PBEsol run on Ca4Zn3In (space group I4/mmm, #139) finished: volume = 24.6 Å³ per atom
r2SCAN run on HfZr2MoC4 (space group C2/m), (010) surface, 6.4 Å film finished: density of states within about 0.2 eV of the Fermi level = 0.336 states/eV per atom
r2SCAN run on thulium orthovanadate (space group I41/a, #88) finished: largest spin moment on one atom = 1.894 μB
PBEsol run on V4N2PAs (space group P-6m2), (11-20) surface, 7.5 Å film finished: surface energy = 1.94 J/m²
BEEF-vdW run on Cu2InS3 (space group Cm, #8) finished: density of states within about 0.4 eV of the Fermi level = 0.517 states/eV per atom
r2SCAN run on L21 FeCo2Ga, Cu replacing Fe, substitution level 1/8 finished: substitution energy = 1.33 eV
r2SCAN run on MgTi2Nb (space group P4/mmm, #123), Zr replacing Ti, substitution level 1/16 finished: substitution energy = 0.06 eV
LDA run on Cd4ZnSeTe4 (space group Cm, #8), neutral Te vacancy (site 4 of 4), 30-site supercell, all Δμ = 0 relative to the elemental phases (remark: doubtful: it includes the strain energy of another functional's geometry) finished: formation energy = 3.01 eV
HSE06+D3 run on Mo2SSeTe2 (space group Cm, #8), sheet, 3 layers thick (remark: doubtful) finished: ionization potential = 5.47 eV
PBEsol run on Sc3As2Se (space group Immm, #71), (100)-oriented surface, film thickness 7.6 Å finished: surface energy = 1.36 J/m²
HSE12s run on WPd4 (space group R-3m, #166) finished: calculated band gap = 0.00 eV
r2SCAN run on Sc3O (space group P6322, #182), neutral Sc vacancy, cell size N_atoms = 24 finished: density of states within about 0.4 eV of the Fermi level = 1.143 states/eV per atom
rVV10 run on Mo3VSe7Te (space group P3m1), Sb substituting for Se (site 7 of 7), 14.3% Sb finished: lattice constant a = 3.381 Å, lattice constant c = 26.98 Å, mean distance from the doped site to its 3 nearest neighbours = 2.907 Å, change in volume per atom = 1.958 %
HSE06 run on Hf6Zr2N (space group Fm-3m, #225), W replacing Hf, substitution level 1/24 finished: substitution energy = 1.46 eV
HSE06 run on orthorhombic LaTiO3 (space group Pnma), Br substituting for O (4-fold site), 1 in 24 (remark: doubtful: the cell isn't fully relaxed) finished: substitution energy = 6.66 eV
r2SCAN run on HgZnS2, (110) film, about 8 Å thick (on the ordered crystal's own axes) finished: electron affinity = 4.27 eV